Simulation summary

| Compound | Case | Theory | Remark | Hf 4f7/2 binding energy shift relative to the substrate peak [eV] |
|---|---|---|---|---|
| hydroxylated m-HfO2(-111) slab with 2.3 singly coordinated and 2.3 bridge-bonded OH groups per nm² of surface | surface Hf atom (bonded to 7 O; 1.6 Å below the adsorbate-free surface's top heavy atom) beside intact adsorbed acetone, θ = 0.76 nm⁻² | HSE06 ΔSCF on r2SCAN+rVV10 geometries | its lab check passed, but had no case like this; a bond of the surface opens; less sure for a transition metal in a compound | 0.31 |